DFT results

Calculations on an O atom (bonded to 1 In, 2 Ga and 1 Zn; 3.41 Å from the defect) at an O vacancy (charge 0; the missing O was bonded to 1 In and 2 Ga; nearest metals Ga at 1.6 Å, In at 1.9 Å, Ga at 2.4 Å, Zn at 2.8 Å and In at 3.6 Å) in amorphous In-Ga-Zn-O (In:Ga:Zn = 1:2:1) with LAK on r2SCAN geometries (remark: such values missed their lab check; a learned potential made the glass) yield a C_Q(¹⁷O) of -2.69 MHz.
With LAK on r2SCAN geometries, we obtain for an O atom (bonded to 4 Zn; 3.50 Å from the defect) at interstitial H (charge -1; as a hydroxyl; nearest metals Zn at 2.3 Å, Zn at 2.5 Å, Zn at 2.8 Å, Zn at 3.0 Å and Zn at 3.4 Å) in a-GaZnO (Ga:Zn = 1:5) (remark: such values missed their lab check; a learned potential made the glass; metals trap two of the electrons, and in HSE06 such forms are almost never as stable as charge +1; includes a lasting rearrangement of the glass) a C_Q(¹⁷O) of 3.39 MHz.
With LAK on r2SCAN geometries, we obtain for an O atom (bonded to 2 In and 1 Ga; 3.30 Å from the defect) at an O vacancy holding one H (charge -1; as H on metal; the missing O was bonded to 3 In and 1 Ga; nearest metals Ga at 2.0 Å, In at 2.3 Å, In at 2.3 Å, In at 2.4 Å and Ga at 2.8 Å) in amorphous In-Ga-Zn oxide (In:Ga:Zn = 2:3:1) (remark: such values missed their lab check; a learned potential made the glass; it may ionize in a larger cell; metals trap two of the electrons, and in HSE06 such forms are almost never as stable as charge +1; includes a lasting rearrangement of the glass) a C_Q(¹⁷O) of 4.93 MHz.
Calculations on an O atom (bonded to 1 In and 2 Ga; 3.82 Å from the defect) at an O vacancy (charge 0; the missing O was bonded to 1 In and 2 Ga; nearest metals Ga at 1.5 Å, In at 2.1 Å, Ga at 2.1 Å, In at 3.0 Å and In at 3.5 Å) in a-InGaO (In:Ga = 2:1) with DFT (r2SCAN) (remark: such values missed their lab check; a learned potential made the glass) yield a C_Q(¹⁷O) of 5.98 MHz and an electric-field-gradient (EFG) asymmetry η of 0.45.
Calculations on an O atom (bonded to 3 Ga at 1.85 to 1.97 Å) in amorphous Ga2O3 (defect-free, quenched sample 5) with LAK on r2SCAN geometries (remark: such values missed their lab check; a learned potential made the glass) yield a C_Q(¹⁷O) of 4.79 MHz.
With LAK on r2SCAN geometries, we obtain for an O atom (bonded to 1 Ga and 2 Zn; 3.17 Å from the defect) at an O vacancy with one H 3.9 Å away (charge -1; as H on metal; the missing O was bonded to 4 Zn; the metals nearest to the vacant site are Zn at 1.6 Å, Zn at 1.8 Å, Zn at 1.9 Å, Zn at 2.1 Å and Zn at 2.9 Å) in a-GaZnO (Ga:Zn = 1:2) (remark: such values missed their lab check; a learned potential made the glass; it may ionize in a larger cell; metals trap two of the electrons, and in HSE06 such forms are almost never as stable as charge +1) a C_Q(¹⁷O) of 2.93 MHz.
With DFT (r2SCAN), we obtain for an O atom (bonded to 3 Ga; 3.26 Å from the defect) at an O vacancy (charge 0; the missing O was bonded to 1 In, 1 Ga and 1 Zn; nearest metals Ga at 1.5 Å, In at 1.8 Å, Zn at 2.5 Å, Ga at 3.3 Å and Ga at 3.5 Å) in amorphous In-Ga-Zn-O (In:Ga:Zn = 1:4:1) (remark: such values missed their lab check; a learned potential made the glass) a C_Q(¹⁷O) of 4.21 MHz and an electric-field-gradient (EFG) asymmetry η of 0.27.
Calculations on an O atom (bonded to 1 In, 1 Ga and 1 Zn; 3.74 Å from the defect) at an O vacancy holding one H (charge -1; as H on metal; the missing O was bonded to 1 In, 1 Ga and 1 Zn; nearest metals Ga at 1.5 Å, In at 1.8 Å, Zn at 2.1 Å, In at 3.6 Å and In at 3.6 Å) in amorphous In-Ga-Zn oxide (In:Ga:Zn = 2:1:1) with LAK on r2SCAN geometries (remark: such values missed their lab check; a learned potential made the glass; it may ionize in a larger cell; metals trap two of the electrons, and in HSE06 such forms are almost never as stable as charge +1) yield a C_Q(¹⁷O) of 3.92 MHz.
With HSE06 on r2SCAN geometries, we obtain for an O atom (bonded to 2 Ga and 1 Zn; 3.76 Å from the defect) at an O vacancy holding two H (charge 0; as two H on metals; the missing O was bonded to 3 In and 1 Zn; nearest metals In at 2.0 Å, In at 2.1 Å, Zn at 2.5 Å, In at 2.6 Å and Zn at 3.2 Å) in amorphous In-Ga-Zn-O (In:Ga:Zn = 2:1:3) (remark: such values missed their lab check; a learned potential made the glass) a C_Q(¹⁷O) of 4.42 MHz.
With HSE06 on r2SCAN geometries, we obtain for an O atom (bonded to 3 In; to 4 In without the defect; 3.93 Å from the defect) at interstitial H (charge -1; as H on metal; nearest metals In at 1.9 Å, In at 2.0 Å, In at 2.6 Å, In at 3.2 Å and In at 3.5 Å) in a-InZnO (In:Zn = 1:1) (remark: such values missed their lab check; a learned potential made the glass; usually not the lowest form at this charge) a C_Q(¹⁷O) of 3.47 MHz.
Calculations on an O atom (bonded to 4 In at 2.11 to 2.23 Å) in amorphous In2O3 (a-In2O3) (defect-free, quenched sample 5) with LAK on r2SCAN geometries (remark: such values missed their lab check; a learned potential made the glass) yield a C_Q(¹⁷O) of -2.49 MHz.
Calculations on an O atom (bonded to 3 In; 3.23 Å from the defect) at interstitial H (charge -1; as H on metal; nearest metals In at 1.8 Å, In at 1.9 Å, In at 3.0 Å, In at 3.1 Å and In at 3.1 Å) in a-InGaO (In:Ga = 3:1) with HSE06 on r2SCAN geometries (remark: such values missed their lab check; a learned potential made the glass; usually not the lowest form at this charge) yield a C_Q(¹⁷O) of 5.42 MHz.